Calculated properties

crystal; space group; system; method; substitutional energy [eV]
C2GeSi2Sn; Cm, monoclinic; Ga-on-Si substitution (GaSi), 1 of 10 replaced; MACE-MPA-0 (machine-learned potential); 0.8